Computed values

Formula & Symmetry & System & Theory & Remark & Theoretical smallest direct gap [eV] \\
\hline
Ca₄Zn₂SbAsBi₂ & Cm & - & DFT (PBEsol) & doubtful: the gap is so narrow that the bands may be crossed or inverted & 0.291 \\
CuBa₄NaC₂O₁₀ & I-42m & - & r2SCAN+D3(BJ)+SOC & - & 2.041 \\
Rb2TiCl4Br2 & I4/mmm & - & MS0 & - & 2.473 \\
Al₂Se₅ & C2/m & -3% strain along [010], no Poisson relaxation & rVV10 & - & 1.560 \\